Calculated properties

| crystal | space group | system | theory | density of states within about 0.4 eV of the Fermi level [states/eV per atom] |
|---|---|---|---|---|
| K8Na3Tl13 | R-3m, #166 | point defect Cs_K (12-fold site), substitution level 1/8 | HSE06 hybrid DFT | 0.392 |
| Mg5Rh6Bi | Cmmm, #65 | - | N12 | 0.409 |
| V2Al3 | P4/m, #83 | point defect Ge_Al (next to 6 Al and 6 V), substitution level 1/18 | DFT-LDA | 0.745 |
| LaNi4In6 | I-42m, #121 | - | r²SCAN+rVV10 | 0.407 |